## Cu at the Σ17 (530)[001] symmetric tilt boundary in bcc Mo, solute concentration at the boundary of 1 atom/0.87 nm²
r2SCAN results
remark: this method missed its lab check
solute binding energy at the most stable site relative to a substitutional site in bulk Mo, negative if bound: -0.93 eV